DFT results

crystal & space group & case & method & mean distance to the nearest neighbour [Å] & distance between the film's outermost nuclei [Å] & shortest distance between two atoms [Å] \\
\hline
Ba2LaTaO6(010) & C2/m & d_slab = 6.1 Å & GGA-PBE & 2.151 & 4.927 & 1.868 \\